DFT results

## Co2NiGa (P4/mmm)
DFT-r2SCAN results
net moment: 0.00 μB/atom

## TcU$_2$C$_2$ (I4/mmm)
DFT-r2SCAN results
net moment: 0.00 μB/atom

## Cu$_2$Cs$_2$Cl$_5$ (P4/mmm)
r2SCAN+rVV10 results
net moment: 0.00 μB/atom

## TaHfGaO$_6$ (P312)
r2SCAN+rVV10 results
net moment: 0.00 μB/atom

## Li2CrF4 (Immm)
r2SCAN+U results
net moment: 0.00 μB/atom

## Tl$_5$RhGd (P4/mmm)
DFT-r2SCAN results
net moment: 0.00 μB/atom

## UCrBa$_2$O$_6$ (Fm$\bar{3}$m)
DFT-r2SCAN results
net moment: 0.00 μB/atom

## Sr9FeO10 (Pmmm)
r2SCAN+U results
net moment: 0.00 μB/atom

## Zr$_2$Hf$_6$B$_3$Te$_6$ (R$\bar{3}$m)
r2SCAN+rVV10 results
net moment: 0.00 μB/atom

## EuBa$_2$I$_4$Br$_2$ (P$\bar{1}$)
DFT-PBE results
net moment: 0.78 μB/atom

## BeSiP$_2$ (I$\bar{4}$2d)
r2SCANh results
net moment: 0.00 μB/atom

## AlScBe$_2$O$_5$ (Cc)
DFT-PBE results
net moment: 0.00 μB/atom

## LiFe2VS4 (Fmm2)
r2SCAN+rVV10 results
net moment: 0.00 μB/atom

## TaGaMg$_2$O$_6$ (R3)
DFT-HSE06 results
net moment: 0.00 μB/atom

## Cu$_2$Ni$_3$Eu (P6/mmm)
DFT-r2SCAN results
net moment: 1.03 μB/atom

## AgUF6 (Ia-3)
r2SCAN+U results
remark: the magnetic order is undecided
net moment: 0.12 μB/atom